{"compound": "CaTcO4", "space_group": "#88", "method": "DFT (r2SCAN)", "formation enthalpy [eV atom⁻¹]": -2.26}
{"compound": "CrNbVO6", "space_group": "Pc", "method": "hybrid DFT (HSE06)", "formation enthalpy [eV atom⁻¹]": -2.58}